First-principles data

crystal  case  method  remark  result
a free-standing (110) film of 8 cation layers cut from polar orthorhombic (Pca21) HfO2  polar axis c, with 1 × (3 O replaced by 2 N) on each face per 36 Å² cell  r2SCAN+rVV10  not checked against measurements  CN_eff (cation layer 1 from the surface, two-face average) 4.9; CN_eff (cation layer 2 from the surface, two-face average) 6.1; CN_eff (cation layer 3 from the surface, two-face average) 6.8; CN_eff (cation layer 4 from the surface, two-face average) 6.6
unsupported (110) nanosheet comprising 7 cationic layers of t-ZrO2 (P42/nmc)  indexed on a 3.6 × 3.6 × 5.2 Å cell, bare  r2SCAN+rVV10  not checked against measurements; it may have no barrier to the lower form; only metastable  CN_eff (cation layer 1 from the surface, two-face average) 4.8; CN_eff (cation layer 2 from the surface, two-face average) 6.3; CN_eff (cation layer 3 from the surface, two-face average) 6.6; CN_eff (cation layer 4 from the surface, two-face average) 6.6
unsupported (110) nanosheet comprising 6 cationic layers of t-Hf0.5Zr0.5O2 (P42/nmc)  indexed on a 3.6 × 3.6 × 5.2 Å cell, Hf and Zr in alternate planes, with 2 HCl taken up on each face per 26 Å² cell  r2SCAN+rVV10  not checked against measurements; it may have no barrier to the lower form; only metastable  CN_eff (cation layer 1 from the surface, two-face average) 6.4; CN_eff (cation layer 2 from the surface, two-face average) 6.75; CN_eff (cation layer 3 from the surface, two-face average) 6.6